Computed values

F-43m CdSe(100) on I-42d CdSnAs2(100), fit 3 by r2SCAN+rVV10 with dielectric-dependent hybrid r2SCAN band edges (remark: not checked against measurements) -> barrier height for holes going from the film to the substrate -1.39 eV, barrier height for electrons going from the substrate to the film 0.18 eV
tetragonal Bi2O2Te(101)/orthorhombic CaSO4(100) junction by r2SCAN+rVV10 with HSE06 band edges -> barrier height for holes going from the film to the substrate 4.46 eV
amorphous Ti0.6Ta0.4O1.89N0.21 on GaN by r2SCAN with hybrid band edges (remark: a learned potential made the glass) -> barrier height for holes going from the semiconductor to the insulator 0.528 eV
bilayer Ta2Se3 by r2SCAN+rVV10 (remark: this method failed a lab check: work of separation) -> work of adhesion 0.331 J/m2
tetragonal Y2BiO2(101) deposited on trigonal MgAl2C2(0001) by r2SCAN+rVV10 (remark: this method failed a lab check: work of separation) -> interfacial work of separation 0.98 J/m2
Ni(111) on Ca-ended CaSnO3(010) (orthorhombic perovskite structure) by r2SCAN+rVV10 with HSE06 band edges -> φBn 0.72 eV
hexagonal MnAs(10-10) deposited on tetragonal MgF2(100) by r2SCAN+rVV10 (remark: this method failed a lab check: work of separation) -> interfacial work of separation 0.17 J/m2
NbTa on amorphous Al2O3 by r2SCAN with HSE06 band edges (remark: a learned potential made the glass; doubtful) -> φBp 4.602 eV
cubic LaZn(110)/rhombohedral GeTe(11-20) by r2SCAN+rVV10 with HSE06 band edges (remark: this method failed a lab check: a barrier's change between two metals on one substrate) -> φBn 0.37 eV
fcc Pd(110) deposited on orthorhombic HfGeTe4(010) by r2SCAN+rVV10 -> shortest nearest-neighbor distance across the interface 2.56 Å, interface dipole barrier 0.48 eV
P-3m1 SnSe2(0001) on P63/mmc WS2(0001) by r2SCAN+rVV10 with HSE06 band edges -> barrier height for holes going from the film to the substrate -0.82 eV, barrier height for electrons going from the substrate to the film -1.06 eV
orthorhombic Ni3B(011) deposited on zinc-blende ZnTe(110) by r2SCAN+rVV10 -> shortest nearest-neighbor distance across the interface 2.28 Å, interface dipole barrier 0.48 eV
Co(0001)–Ca-terminated CaTiO3(010) interface by r2SCAN+rVV10 -> separation between the metal and substrate slabs 2.27 Å
Ti3AlC2 on GaN(000-1) by r2SCAN with HSE06 band edges (remark: this method failed its lab check) -> φBn 0.62 eV, φBp 2.53 eV
tetragonal Ta2Se(001)/cubic InAs(110) by r2SCAN+rVV10 with HSE06 band edges (remark: this method failed a lab check: a barrier's change between two metals on one substrate) -> φBn -0.63 eV, φBp 0.92 eV
cubic CdSe(110)/chalcopyrite CuAlTe2(110) junction, coincidence cell 4 by r2SCAN+rVV10 (remark: this method missed its lab check) -> barrier height for holes going from the film to the substrate -0.96 eV, barrier height for electrons going from the substrate to the film -1.61 eV
rhombohedral BaSnF6(01-12)/monoclinic ScNbO4(110) junction by r2SCAN+rVV10 with HSE06 band edges -> barrier height for holes going from the film to the substrate -3.30 eV, barrier height for electrons going from the substrate to the film -0.69 eV
PtZn on SiGe(110) by DFT (r2SCAN) -> γ_int 0.35 J/m2
crystalline MoZrN2 on amorphous HfO2 by DFT (r2SCAN) (remark: a learned potential made the glass) -> vacuum WF of the gate electrode with the dielectric removed 2.815 eV, W_sep (unrelaxed) 2.456 J/m2
crystalline TaV on amorphous ZrO2 by DFT (r2SCAN) (remark: a learned potential made the glass; this method failed its lab check) -> effective work function of the metal on the dielectric 3.754 eV
La0.5Bi0.5Ga0.75In0.25O3/AgTaO3 on LSAT(001) by a dielectric-dependent hybrid with spin–orbit coupling -> barrier height for holes going from the first layer to the second layer -0.103 eV, theoretical bandgap of the first layer 3.984 eV, theoretical bandgap of the second layer 3.065 eV
junction between Sn0.125Si0.875 and Ge0.28125Si0.71875, pseudomorphic on Si(001) by HSE06 with spin–orbit coupling -> barrier height for electrons going from the first layer to the second layer 0.122 eV, barrier height for holes going from the first layer to the second layer 0.193 eV, theoretical bandgap of the first layer 0.600 eV, theoretical bandgap of the second layer 0.915 eV
Mo(110) on NaCl(110) (rock salt structure) by r2SCAN+rVV10 -> separation between the metal and substrate slabs 2.38 Å
cubic BaO(100)/orthorhombic SrBi2Ta2O9(100) junction by r2SCAN+rVV10 with HSE06 band edges -> barrier height for holes going from the film to the substrate 1.03 eV, barrier height for electrons going from the substrate to the film 0.52 eV
Pt3Sn(111) on LiTaO3(10−10) (lithium niobate structure) by r2SCAN+rVV10 with HSE06 band edges -> φBn 2.02 eV
O-terminated diamond(111) covered by CaSn3 by r2SCAN with HSE06 band edges (remark: this method failed its lab check) -> φBn 4.18 eV, φBp 1.11 eV
Ge(110) covered by TiCu by r2SCAN with HSE06 band edges (remark: this method failed its lab check) -> φBn 0.55 eV, φBp 0.10 eV
Au(111)–CoSi(001) interface by r2SCAN+rVV10 -> interfacial work of separation 2.52 J/m2, effective work of adhesion min(W_sep, 2γ_metal) 2.45 J/m2, separation between the metal and substrate slabs 1.96 Å
N-terminated diamond(001) covered by Mo3Si by r2SCAN with HSE06 band edges (remark: this method failed its lab check) -> φBn 3.44 eV, φBp 1.85 eV
amorphous La0.8Ga0.2O1.5 on 4H-SiC by DFT (r2SCAN) (remark: a learned potential made the glass) -> mass density of the insulator 5.896 g/cm^3, insulator ε∞ 4.000
rhombohedral SrCN2(01-12)/orthorhombic InGaN2(100) [wurtzite (11-20)] junction by r2SCAN+rVV10 with HSE06 band edges -> barrier height for holes going from the film to the substrate -0.66 eV, barrier height for electrons going from the substrate to the film 2.15 eV
half-Heusler TaRuSb(110) deposited on cubic SiGe(110) by r2SCAN+rVV10 -> interfacial work of separation 2.51 J/m2, shortest nearest-neighbor distance across the interface 2.46 Å, interface dipole barrier -0.92 eV